DFT results

Y₄IrAl (space group F4̄3m) / r²SCAN / density of states at the Fermi level: 0.64 per eV per atom
Ag₉In₂Ga (space group P4/mmm) / r²SCAN / minimum Ag–Ag interatomic distance: 2.88 Å / dNN(Ag–Ga): 2.88 Å / dNN(Ag–In): 2.92 Å
NbMn₄Zn (space group F4̄3m) / r²SCAN / V/N: 13.5 Å3/atom
Y₂NiAg₃ (space group Pmm2) / r²SCAN / ρλ figure of merit along the worst transport axis: 19.1 ×10⁻¹⁶ Ω m²